C6H10CdCl4N2 in P21/c, #14, free carriers (electrons) | r²SCAN+SOC | S (600 K, doping 1e+18 cm⁻³): -601 μV/K | S (600 K, doping 1e+19 cm⁻³): -403 μV/K | S (600 K, doping 1e+20 cm⁻³): -208 μV/K | S (600 K, doping 1e+21 cm⁻³): -42 μV/K
RbLiMoO4 (rubidium lithium molybdate) in Cc, #9, free carriers (electrons) | r²SCAN+SOC (remark: The electrons are so heavy that they may hop rather than move in bands, which the calculation assumes) | S (600 K, doping 1e+18 cm⁻³): -813 μV/K | S (600 K, doping 1e+19 cm⁻³): -614 μV/K | S (600 K, doping 1e+20 cm⁻³): -416 μV/K | S (600 K, doping 1e+21 cm⁻³): -216 μV/K